At the r2SCAN ΔSCF level, V_{In} in zincblende InP (F-43m) (charge -3, atom: P with 3 In at 2.53 Å, 2.2 Å from the defect) (remark: such values missed their lab check, which had only other elements; one k-point can split like atoms by about 0.3 eV) shows a P 2p XPS chemical shift relative to the defect-free host of -1.23 eV, an initial-state contribution to the P 2p core-level shift relative to the perfect crystal of -1.19 eV and a core-hole screening component of the phosphorus 2p XPS chemical shift vs. the defect-free crystal of -0.04 eV. According to PBEsol ΔSCF on r2SCAN geometries, a P_{C}-H_{i} pair in 4H-SiC (4H polytype, charge 0, on the C site with 4 Si at 1.89 Å, atom: P with 4 Si at 2.14 to 2.23 Å, part of the defect) (remark: such values missed their lab check, which had only other elements) has a ΔEB(P 2p) relative to P_Si (q = +1) of -3.53 eV.